[TiF(OH)$_3$(H$_2$O)$_2$]⁰(aq), octahedral coordination, spin singlet | B3LYP-D4/C-PCM with 12 explicit outer waters | average titanium–fluorine bond length 1.890 Å | mean Ti–O(hydroxido) bond length 1.848 Å | average titanium–water bond length 2.351 Å | total number of HBs donated to the outer solvating waters 7 | number of solute–outer water hydrogen bonds with the solute as acceptor 6